Computed values

According to MACE-MPA-0 (machine-learned potential), MoGeNi (I4mm) has a lowest zone-center optical phonon frequency (negative if imaginary) of 80.38 cm-1.
At the LDA level, In3YN4 (Cmmm, #65) shows a lowest zone-center optical phonon frequency (negative if imaginary) of 113.9 cm-1.
According to MACE-MPA-0 (machine-learned potential), PdFeSc (Imma, #74) has a lowest zone-center optical phonon frequency (negative if imaginary) of 40.39 cm-1.
According to LDA, CuBaSF (P4/nmm, #129) (in the BaCuSeF lattice) has a lowest zone-center optical phonon frequency (negative if imaginary) of 15.37 cm-1, an average high-frequency dielectric constant of 5.769 and a direction-averaged n(0) of 2.402.
According to PET-OMat-S (machine-learned potential), Hf2CSi (Pmmn) has a lowest zone-center optical phonon frequency (negative if imaginary) of -31.22 cm-1.
According to PBE, ZnZrCSe (P3m1) has a lowest zone-center optical phonon frequency (negative if imaginary) of 74.11 cm-1.
According to PBEsol, Co3Cu (P-6m2) has a lowest zone-center optical phonon frequency (negative if imaginary) of 92.04 cm-1.
According to GFN1-xTB (tight binding), a 2D form of C (+3.2% in-plane biaxial strain) has a lowest zone-center optical phonon frequency (negative if imaginary) of 793.8 cm-1.